Computed values

1. BiSe₃Si in P3̄1m: PET-OMAD-S+D3(BJ) (machine-learned potential) E_f -0.39 eV atom⁻¹
2. Ti2Al in Cmcm: optB86b-vdW (remark: doubtful: it includes the strain energy of another functional's geometry) E_f -0.31 eV atom⁻¹
3. RbScTe₂ (rubidium scandium telluride) in R3̄m: GGA-PBEsol E_f -1.24 eV atom⁻¹
4. Ta2NbB4 in Immm: r²SCAN E_f -0.84 eV atom⁻¹
5. Y₂InS (yttrium indium sulfide) in R3̄m: optB88-vdW (remark: doubtful: it includes the strain energy of another functional's geometry) E_f -1.38 eV atom⁻¹
6. PtSn3S7Se in R3m: r²SCAN E_f -0.50 eV atom⁻¹
7. Mn2FeAl3 in P4/mmm: optB86b-vdW (remark: doubtful: it includes the strain energy of another functional's geometry) E_f -0.28 eV atom⁻¹
8. ZrSn₃S₈ (zirconium tin sulfide) in R3̄m: r²SCAN+rVV10 (remark: doubtful: it includes the strain energy of another functional's geometry) E_f -0.84 eV atom⁻¹
9. V-Cu compound VCu₃ in Fm3̄m: RPA@r²SCAN E_f 0.14 eV atom⁻¹
10. Mg2Y3Ag in P4/mmm: vdW-DF2 (remark: doubtful: it includes the strain energy of another functional's geometry) E_f -0.18 eV atom⁻¹
11. ordered Ga₀.₇₅Al₀.₂₅P₀.₅Sb₀.₅ in R3m: GGA-PBEsol E_f -0.19 eV atom⁻¹
12. RbK₄AgSb₂ (rubidium potassium silver antimonide) in R3̄m: GGA-PBEsol E_f -0.39 eV atom⁻¹